First-principles data

| crystal | space group | case | theory | remark | result |
|---|---|---|---|---|---|
| Pt₂LaSi₂ | No. 129 | - | r²SCAN+rVV10 | - | net moment 0.0 μB per atom |
| Mg₂BaO₃ | No. 164 | - | r²SCAN | - | volume 13 Å³ per atom |
| (001) ordered Cd₀.₈Zn₀.₂S surface | No. 119 | - | r²SCAN+rVV10 | - | surface energy 0.7 J/m² |
| Zn8SbP7Se8S16 | Cm | - | r²SCAN+D4 | - | computed band gap 1.6 eV |
| Pt₃Pd₂LaSi₃ | No. 63 | no spin | r²SCAN | - | energy of formation -0.9 eV per atom |
| ordered BeSnAs₁.₅P₀.₅ | No. 5 | - | r²SCAN+rVV10 | - | density 4.95 g/cm³; energy above competing phases 2 meV/atom; cohesive energy 3.68 eV/atom |
| Co4OsAl | C2/m | (11-2) surface | r²SCAN | - | surface energy 2.5 J/m² |
| ordered Mg₀.₅Cd₀.₂₅Zn₀.₂₅S | No. 121 | - | r²SCAN | no self-trapped carrier was found | hole self-trapping energy 0.00 eV |
| Mo3N2 | Immm | (130) surface | r²SCAN+rVV10 | - | surface energy 2.1 J/m² |
| Sc3RhO6 | R-3 | - | r²SCAN+rVV10 | - | volume 12 Å³ per atom |
| Cu2GeTeS2 | Imm2 | - | HSE06 | - | computed least direct gap 1.27 eV |
| Zr3Te2 | I4/mmm | - | r²SCAN+rVV10 | - | density 6.86 g/cm³; energy above competing phases 43 meV/atom; cohesive energy 5.44 eV/atom; states at Fermi level 0.37 per eV per atom |
| AlNiTa₄ | No. 125 | - | r²SCAN | - | energy of formation -0.2 eV per atom |
| C49 TiSi₂ | - | - | the RPA on formation and cohesion (on r²SCAN's orbitals) | - | cohesive energy by the RPA 4.97 eV per atom |
| (100) Ru₄TaSc₃ surface | No. 139 | - | the study of adsorption in HSE06+D4 (starting from r²SCAN's structures) | - | adsorption energy of O by HSE06+D4 -2.29 eV |
| Zn2GeSiP4 | I-4 | start: r²SCAN | G0W0 from r²SCAN | - | least direct gap by G0W0 from r2SCAN 2.17 eV; excess of the least direct gap over the band gap by G0W0 from r2SCAN 0.11 eV |